Calculated properties

W-substituted rutile GeO₂ (P42/mnm) ([W] = 7.5×10²⁰ cm⁻³, 2.08% of Ge sites) (periodic array of neutral dopants, undoped r2SCAN lattice, site symmetry mmm, no SOC) was studied in r2SCAN (remark: not checked against measurements; another form is close in energy, and other methods may prefer it; dopant states pin the Fermi level, so the carrier count is an estimate), where its Fermi level position with respect to the conduction band edge (EF − Ec) equals 0.238 eV.